Simulation summary

compound; symmetry; system; functional; remark; result
In2NAs (110) surface; Pmc2_1; 10.1 Å thick film; DFT (PBEsol); -; CBM depth below vacuum 4.52 eV
CsGdTe4 (cesium gadolinium telluride); P4/nbm; (100) surface, 13.5 Å thick film; hybrid DFT (HSE06); -; highest spin magnetic moment among all atomic sites 7.103 Bohr magnetons
Fe13Si3 (iron silicide); Pm-3m; -; WC; -; "electronic DOS in a window of about ±0.4 eV centered on the Fermi energy 0.943 states/eV per atom; spin polarization near the Fermi level 21.38 %; highest spin magnetic moment among all atomic sites 2.342 Bohr magnetons"
V2Mo intermetallic; Fd-3m; neutral antisite vanadium on the Mo sublattice, molybdenum-rich, 24 atoms/cell; MS1; -; formation enthalpy -0.04 eV
LaGe3 (lanthanum germanide); R-3m; -; hybrid DFT (HSE06); -; formation energy from the elements -0.49 eV per atom
Ba2NiTe4O10Cl2; P-1; neutral O vacancy (site 1 of 5), 38-atom host supercell; DFT (PBEsol); -; "theoretical largest energy gap near the Fermi level 0.967 eV; theoretical energy gap between occupied and unoccupied states 0.967 eV"
CsKZn2As2 (cesium potassium zinc arsenide); P-3m1; (11-20) surface, 8.4 Å thick film; PET-MAD-S 1.6 (machine-learned potential); -; surface energy σ 0.45 J m⁻²
Y2IrNi intermetallic; P2_1/m; (010) surface, 8.1 Å thick film; PET-OMat-S (machine-learned potential); -; surface energy σ 1.29 J m⁻²
Zn7S6Se; Cm; neutral S vacancy (site 5 of 6), 28-atom host supercell; hybrid DFT (HSE06); -; "theoretical largest energy gap near the Fermi level 2.860 eV; theoretical energy gap between occupied and unoccupied states 2.860 eV"
Hf2CoSn intermetallic; P2_1/m; -; hybrid DFT (HSE06); doubtful: it includes the strain energy of another functional's geometry; formation energy from the elements -0.25 eV per atom
Ti2PtAl3 intermetallic; Imma; neutral Ti vacancy (next to 10 Al and 2 Ti), 24-atom host supercell; DFT (r2SCAN); -; electronic DOS in a window of about ±0.4 eV centered on the Fermi energy 0.589 states/eV per atom
WReS3Se; Cm; sheet, 3-layer-thick film; HSE06+D3(BJ); doubtful; work function φ 4.08 eV
K2MoOF5; I4mm; -; DFT (r2SCAN); -; magnetic moment per atom 0.11 μB per atom
Ti2MoAl5 intermetallic; P4/mmm; Nb on the Ti site (site 2 of 2), 1 in every 8 substituted; GAM; -; substitutional energy 0.26 eV
Mo2S2SeTe; Pm; sheet, 1L; MACE-MPA-0+D3(BJ) (machine-learned potential); -; cleaving energy 0.54 J m⁻²
Co4Pt5Ni4 intermetallic; I4/m; -; DFT (PBEsol); without LO-TO splitting; highest-frequency Γ mode without LO–TO splitting 267 cm⁻¹
La2Pd2Au3 intermetallic; C2/m; -; SOGGA; -; mean atomic volume 20.6 Å³ per atom
Y2CI2; -; Sc on the Y site in a sheet, 1 in every 14 substituted; hybrid DFT (HSE06); -; substitutional energy 0.36 eV
MgHfSn2 intermetallic; R-3m; -; MVS; -; "electronic DOS in a window of about ±0.2 eV centered on the Fermi energy 0.349 states/eV per atom; Fermi velocity averaged over the Fermi surface 8.910 10⁵ m/s"
Sr2Pt2Al3 intermetallic; C2/m; (001) surface, 19.4 Å thick film; BEEF-vdW; doubtful: it includes the strain energy of another functional's geometry; surface energy σ 1.00 J m⁻²
Na2Ga2GeS6; Fdd2; Pb on the Ge site, 1 in every 4 substituted; hybrid DFT (HSE06); -; substitutional energy 1.40 eV
Sr2PtIn6 intermetallic; P-3m1; -; hybrid DFT (HSE06); -; theoretical bandgap 0.00 eV
MgCu2Se2 (magnesium copper selenide); R-3m; -; HSEsol; -; "theoretical min. direct gap 1.271 eV; hole effective mass (harmonic mean over directions) 0.475 m_0"
Sr2Sc2O5 (strontium scandium oxide); C2/m; (010) surface, 6.2 Å thick film; hybrid DFT (HSE06); -; "average nearest-neighbor distance 2.061 Å; slab thickness d between the centres of the outermost atoms 4.185 Å; min. internuclear distance 1.891 Å"